{"compound": "HfV3C4", "space_group": "R-3m", "system": "(11-20) surface, 4.5 Å film", "method": "hybrid DFT (HSE06)", "calculated band gap [eV]": 0.00}
{"compound": "(101)-oriented tetragonal Co2Fe3 surface", "space_group": "P4/mmm", "system": "11.0 Å slab", "method": "GAM", "density of states within about 0.2 eV of the Fermi level [states/eV per atom]": 0.647, "spin polarisation near the Fermi level [%]": -58.50, "largest spin moment on one atom [μB]": 3.077}